First-principles data

transition-state theory on RPBE with r2SCAN+rVV10's prefactor gives an Cu monomer at an A step, the kind with square microfacets, on Cu(111) (remark: the same calculation in r2SCAN+rVV10 missed its lab check on barriers) a step-edge diffusion hop rate per path along the lower side of the step at 25 °C of 4.7e+07 s⁻¹, a step-edge diffusion hop rate per path along the lower side of the step at 100 °C of 4.6e+08 s⁻¹, a step-edge diffusion hop rate per path along the lower side of the step at 250 °C of 6.1e+09 s⁻¹ and a step-edge diffusion hop rate per path along the lower side of the step at 400 °C of 2.6e+10 s⁻¹.

ωB97M-V//ωB97X-D3(BJ) gives the gas-phase ion-pair formation e⁻ + AsHMe → AsMe⁺ + H⁻ + e⁻ (remark: not checked against measurements) a thermochemical threshold Eth(0 K) of 10.59 eV.

r²SCAN gives the 91 O atoms in amorphous 2:1:2 indium-gallium-zinc oxide (non-defective cell, melt-quench realization 2) (remark: not checked against measurements; a learned potential made the glass) an initial-state ΔBE(O 1s), avg. of the 9 atoms bonded to 3 In + 1 Zn vs. avg. of all O of 0.08 eV, a mean O 1s core-level binding-energy shift in the initial-state approximation for the 3 sites bonded to 4 In, with respect to the mean of all O sites of 0.39 eV, an average initial-state O 1s binding energy shift of the 3 atoms coordinated by 1 In, 2 Ga and 1 Zn relative to the overall O average of 0.52 eV, an average initial-state O 1s binding energy shift of the 11 atoms coordinated by 1 In, 1 Ga and 1 Zn relative to the overall O average of -0.20 eV, an average initial-state O 1s binding energy shift of the 7 atoms coordinated by 1 In, 1 Ga and 2 Zn relative to the overall O average of 0.12 eV and an initial-state ΔBE(O 1s), avg. of the 5 atoms bonded to 1 In + 3 Zn vs. avg. of all O of -0.10 eV.

r²SCAN predicts that an O vacancy adjacent to the Si(001)/SiO2 interface in model 2 (1.4 Å into the Si from interface 1, total charge +1, reaction: Si-H-Si → Si-Si + H on a nearby anion) (remark: one path at one site in one model; only H's modes are counted; not checked against measurements) has a ZPE correction to Ea,fwd with ordinary hydrogen (protium) of -0.059 eV, a ZPE(TS) − ZPE(initial state), D isotope of -0.042 eV, a zero-point shift of the backward barrier, protium of -0.191 eV, a ΔZPE‡_rev (D) of -0.135 eV, a ΔE_ZPE (reaction, H) of 0.132 eV and a ZPE correction to the reaction energy (D) of 0.093 eV.

HSE06 gives Re4Si2Y (P42/mnm) (after r2SCAN structural relaxation) a product of bulk resistivity and electron mean free path for current along a, with constant mean free path of 26.7 ×10⁻¹⁶ Ω m², a ρ₀λ product along c (constant mean free path approximation) of 11.9 ×10⁻¹⁶ Ω m² and a ρ×λ figure of merit (constant mean free path, from the isotropic average of the conductivity tensor) of 18.9 ×10⁻¹⁶ Ω m².

r2SCAN+rVV10//rev-vdW-DF2 gives the surface reaction CNH2(ads) → NH2(ads) + C(ads) on the Si/Ti-terminated (131) face of C54-TiSi2 (lattice parameters a < b < c) (remark: not checked against measurements; the surface itself rearranges) a reaction energy with each species adsorbed separately of -0.27 eV.

LDA on r2SCAN+rVV10 geometries predicts that a P4mm BaTiO3(001) slab between two RuO2-terminated SrRuO3(001) electrodes held at the same potential (17 cation planes thick, ending in BaO, cubic perovskite SrRuO3 strained to fit the film, abrupt single-domain model, with La in place of all the outermost cations at its top interface, polarized away from the top interface) (remark: not checked against measurements; sensitive to spin; a band edge is near the Fermi level in r2SCAN+rVV10, so carriers may spill into the film) has an electric field in the film perpendicular to the interfaces (positive in the polarisation direction) of -0.7 MV/cm.

r²SCAN predicts that InGaZnO4 (R3m) with Zr on 11.1% of the Zn sites (1.4×10²¹ cm⁻³) (crystal with Ga and Zn in separate layers, periodic array of neutral dopants, at the undoped r2SCAN lattice, no spin-orbit coupling) (remark: the same calculation in HSE06 missed its lab check) has a Fermi level position above the VBM of 3.720 eV, a doping-induced increase in optical bandgap of 1.978 eV, a conduction-electron optical mass m_opt of 0.640 m_e and an ωp (unscreened) of 2.42 eV.

DD-PBE0 on r2SCAN+rVV10 geometries predicts that anatase-phase TiO2 with 1 Mg substituted for Ti and 1 O atom removed in a cell of 8 formula units (stress-free Cm structure, most stable atomic arrangement found) (remark: not checked against measurements; the anatase cell is probably only metastable) has a calculated band-gap energy of 4.09 eV.

HSE06 gives an interstitial hydrogen atom next to substitutional nitrogen on the oxygen site (H_{i}–N_{O}) in baddeleyite (O2Zr) (charge -1, spin 1/2, on the O site with 3 Zr at a mean 2.09 Å, about C1 symmetry, nucleus: Zr with 7 O at 2.03 to 2.28 Å, 3.35 Å from the atom with the most spin) (remark: not checked against measurements; this charge is never the stable one) a CQ(⁹¹Zr) of -22.4 MHz and an asymmetry parameter η of 0.57.

HSE06 on r2SCAN geometries predicts that an O atom (bonded to 2 In and 2 Zn; 3.39 Å from the defect) at interstitial H (charge +1; as a hydroxyl; nearest metals Ga at 2.5 Å, Ga at 2.6 Å, Zn at 2.6 Å, In at 2.7 Å and Ga at 2.9 Å) in low-density non-crystalline InGaZnO4 (mass density 5.24 g/cm³) (remark: such values missed their lab check; a learned potential made the glass) has an electric quadrupole coupling constant C_Q of the O-17 nucleus of -1.54 MHz.

LDA gives wurtzite GaN with 8.33% Gd on the cation sublattice ((0001)-oriented film at -3% epitaxial strain, biaxial, one Ga44Gd4N48 special quasirandom structure, uniform switching through the hexagonal layered (h-BN-type) phase) a spontaneous polarisation along c, taken as half the switched charge of 143.3 μC/cm2.

PBE0-D3(BJ)//ωB97X-D3(BJ) predicts that the gas-phase dissociation TaEtCl → TaCl + C2H5 (remark: not checked against measurements; a ground state's spin is unsure) has a dissociation energy at 0 K of 3.25 eV.

TASK gives O vacancy with added N near the amorphous Al2O3/amorphous InGaZnO4 interface (a-InGaZnO4 side of interface 1, d = 1.5 Å) (remark: one site in one model; the glass itself may hold the carrier; the passivant doesn't stay bonded at the defect; the defect moves or rebonds away from this site; a nearby site is lower; a lower state of another sort isn't counted; its depth differs with its charge; the same calculation in HSE06 missed its lab check) a (+4/+3) charge transition level above the a-InGaZnO4 VBM of 0.70 eV.

transition-state theory on optB88-vdW//r2SCAN+rVV10 gives the reaction GaCl3 → GaCl2* + Cl* on bare TiN(100) slab (lateral cell area 1.16 nm², under 10 Pa of gas) (remark: r2SCAN+rVV10 missed its lab check on sticking probabilities; a higher saddle may lie on the way; other bonds change too; the saddle may be that of another motion) a log10 of the rate constant of the reverse reaction in s⁻¹ at 250 °C of 7.5.

PBEsol predicts that wurtzite AlN with 16.7% Gd on the cation sublattice (film orientation (0001), -1% biaxial strain, Al40Gd8N48 simulation cell, one quasi-random structure) (remark: not checked against measurements) has a low-frequency dielectric constant for E ⊥ c, clamped cell of 9.84 and a static dielectric constant along c at fixed strain of 11.86.